Simulation summary

OFR2 predicts that an aluminum substitutional on silicon (10-fold site) in Y5Si3 (space group Fmmm, orthorhombic) (1 in 12) (remark: doubtful: it includes the strain energy of another functional's geometry) has a substitution energy E_sub of 0.69 eV.